tetragonal GaZnHf4 [P4/mcc], Cd-for-Ga substitution (Cd_Ga), site fraction 1/4
functional: r²SCAN
substitution energy E_sub: 1.95 eV

BaPt3 [R-3m], La substituting for Ba, 1 in 8
functional: BEEF-vdW
remark: doubtful: it includes the strain energy of another functional's geometry
substitution energy E_sub: -0.36 eV

AlZr3C2 MAX phase, Ta-for-Zr substitution (Ta_Zr) (3-fold site), site fraction 1/24
functional: r2SCAN+SOC
substitution energy E_sub: 0.18 eV

D03 AlFe3, Pd-for-Al substitution (Pd_Al), site fraction 1/8
functional: PET-OMat-S (machine-learned potential)
substitution energy E_sub: 1.31 eV

monoclinic RhLi2K2O4 [C2/m], F-for-O substitution (F_O) (3-fold site), site fraction 1/16
functional: GGA-PBEsol
substitution energy E_sub: -1.08 eV

LaBr2, S substituting for Br in a sheet, 1 in 24
functional: WC
remark: doubtful: it includes the strain energy of another functional's geometry
substitution energy E_sub: 0.01 eV

B2 FeCo, W-for-Co substitution (W_Co), site fraction 1/16
functional: PET-OMat-S (machine-learned potential)
substitution energy E_sub: 0.99 eV

rhombohedral Be2SrK2F8 [R-3m], B-for-Be substitution (B_Be), site fraction 1/8
functional: r2SCAN+rVV10
substitution energy E_sub: 5.84 eV

orthorhombic Ta2Sr2O7 [Cmcm], K-for-Sr substitution (K_Sr) (12-fold site), site fraction 1/8
functional: HSE06
substitution energy E_sub: 5.60 eV

chalcostibite CuSbS2, As-for-Cu substitution (As_Cu), site fraction 1/8
functional: PET-OMAD-S+D3(BJ) (machine-learned potential)
remark: doubtful: it relaxed to a cell whose proportions differ from the given one's by over 8%
substitution energy E_sub: 2.15 eV

tetragonal Al3Ga2N4P [I-4m2], C-for-N substitution (C_N) (next to 4 Al), site fraction 1/20
functional: HSE06
substitution energy E_sub: 3.16 eV

Fe7B3 [P63mc], P substituting for B, 1 in 12
functional: HSE06
remark: doubtful: it includes the strain energy of another functional's geometry
substitution energy E_sub: -0.03 eV